Calculated properties

At the AM05 level, rhombohedral MnFe2Pd3Ni3 (R32, rhombohedral) (remark: doubtful: it includes the strain energy of another functional's geometry) shows a formation energy referenced to the P-6m2 phases of FePdNi and MnPdNi of -7.354 meV atom⁻¹.